DFT results

BGaMo (space group Cmcm, no. 63) / r²SCAN / maximum ρλ over the transport axes: 46.8 ×10⁻¹⁶ Ω m²
InGaAl2Cl8 (space group P-3m1) / r2SCAN+rVV10 / principal component of the electric field gradient at the indium site: -3.33 ×10²¹ V/m² / EFG asymmetry (In): 0.00 / magnitude of the In quadrupole coupling constant: 62.1 MHz / highest NQR transition frequency for In: 10.4 MHz / principal component of the electric field gradient at the gallium site: -1.04 ×10²¹ V/m² / EFG asymmetry (Ga): 0.00
Th2Zn17-type Fe17Gd2 / r²SCAN (remark: metallic, and in good metals electrons carry most of the heat) / Pugh's ductility index (B/G): 1.85 / longitudinal acoustic velocity: 5.40 km s⁻¹ / transverse sound velocity: 3.03 km s⁻¹ / mean sound speed: 3.37 km s⁻¹ / Debye temperature (ΘD): 418 K / lower limit of lattice thermal conductivity: 1.1 W/mK
Fe3MnS4 (space group P-43m, no. 215) / r²SCAN / total magnetic moment per atom: 0.00 μB per atom
BiLa6Se3Sn2 (space group C2/m, no. 12), 119Sn Mössbauer spectrum / r2SCAN+rVV10 / chemical isomer shift of tin relative to SnO2 or CaSnO3: 1.99 mm/s / Sn quadrupole splitting: -0.07 mm/s / principal component of the electric field gradient at the tin site: 0.84 ×10²¹ V/m² / EFG asymmetry (Sn): 0.03
In4Ru (space group Im-3m, no. 229) / r²SCAN / shortest Ru–In bond length: 2.69 Å
AgInO6Se2 (space group Pnma, no. 62) / r²SCAN / number of electrons in occupied 4d states per Ag atom: 10 / occupied Ag 4d band center relative to the valence band maximum: -0.83 eV / number of electrons in occupied 5s states per In atom: 0.5 / occupied In 5s band center relative to the valence band maximum: -6.07 eV / number of electrons in occupied 5p states per In atom: 0.8 / occupied In 5p band center relative to the valence band maximum: -4.51 eV
BaMgO2 (space group P3_121, no. 152) / r2SCAN shifted to the HSE06 gap / direct absorption edge (α = 1 μm⁻¹): 4.89 eV / theoretical absorption onset relative to the band gap: 0.19 eV / direct absorption edge (α = 10 μm⁻¹): 5.83 eV / α_direct at λ = 589 nm: 0.00 per μm / theoretical maximum power conversion efficiency of a 0.5 μm thick solar cell from direct absorption: 0.0 %